ZnNiCr4Se8 (space group F-43m, cubic) / r²SCAN / local magnetic moment on Ni: -1.31 μ_B / local magnetic moment on Cr: 2.87 μ_B
La6ScZn2 (space group C2/m) / r²SCAN / local magnetic moment on Sc: 0.13 μ_B